First-principles data

Within optPBE-vdW, the (11-20) In1 Rh1 Sr1 Zn1 surface (R3m) (8.8 Å slab) is found to have a density of states within about 0.2 eV of the Fermi energy of 0.681 states/eV per atom.
The (100) surface of SrCuGe (I41md) (8.6 Å film) was studied in HSE06, where its density of states within about 0.2 eV of the Fermi energy equals 0.404 states/eV per atom.
RuNiCuAl2 (I4mm) was studied in HISS, where its density of states within about 0.2 eV of the Fermi energy equals 0.248 states/eV per atom.
the (0 0 1) Al1 Au1 surface (P4/nmm) (10.5 Å slab) was studied in TASK (remark: doubtful), where its density of states within about 0.2 eV of the Fermi energy equals 0.216 states/eV per atom.